formula	case	functional	remark	result
amorphous HfO$_{2}$ with 6.7×10¹⁴ OH/cm²	reaction O-H* + HfCpCl3 → O-HfCl3* + CpH (HfCpCl3 = trichloro(cyclopentadienyl)hafnium) at a full inhibitor layer of butanethiol (bound by BuSH + OH* → C4H9S* + H2O; 3.3 per nm²), 1.19 nm² of surface per supercell	rev-vdW-DF2//r2SCAN+rVV10	not checked against measurements; an unconfirmed saddle; one patch of a glass that a learned potential made	E$_{TS}$ − E(separated reactants) 0.95 eV; energy barrier with respect to the adsorbed state 2.09 eV; shift of the transition-state energy by the inhibitor, inhibited less uninhibited surface, each at its best site 1.86 eV
clean W(110) surface	dimethylbis(methylcyclopentadienyl)hafnium adsorbed on a full inhibitor layer of butanethiol (bound by BuSH → C4H9S* + ½ H2; 6.1 per nm²), 1.48 nm² slab cell, gas phase at 10 Pa	transition-state theory on rev-vdW-DF2//r2SCAN+rVV10	not checked against measurements; with estimated vibrations	log10 of the fractional coverage of physisorbed or chemisorbed intact molecules in equilibrium with the gas at 250 °C, not counting reactions -11.2
clean Ru(0001) surface	inhibitor layer of imidazole (bound by imidazole → C3H3N2* + ½ H2), 1.57 nm² of surface per supercell	optB88-vdW//r2SCAN+rVV10	r2SCAN+rVV10 missed its lab check on layers' densities and losses; this form may be reached only by further steps	reaction energy per molecule for raising the grafting density from 0 to 0.6 nm⁻² -1.35 eV
bare Cu(110)	reaction MoCl5 → MoCl4* + Cl*, 1.08 nm² cell	rev-vdW-DF2//r2SCAN+rVV10	not checked against measurements	reaction energy with the products still adsorbed and the surface annealed, referenced to the separated reactants -4.45 eV
bare (100) face of TiN	reaction Mo(CO)6 → Mo(CO)5* + CO* at a full inhibitor layer of bis(dimethylamino)dimethylsilane (bound by SiMe2(NMe2)2 → SiC4H12N* + C2H6N*; 1.1 per nm²), less one molecule per cell,, 1.78 nm² of surface per supercell	r2SCAN+rVV10	not checked against measurements; its electronic state is in doubt	reaction energy from the separated reactants to the adsorbed products -2.19 eV
low-cristobalite SiO$_{2}$(101) carrying 4.9 surface-bound NH$_{2}$ species per nm²	Mo(CO)6 adsorbed, 1.63 nm² of surface per supercell	HSE06-D3(BJ)//r2SCAN+rVV10	not checked against measurements; the slab has a lower form; the surface is metastable, as it has a lower form	energy change on adsorption of the intact molecule (negative if bound) -0.56 eV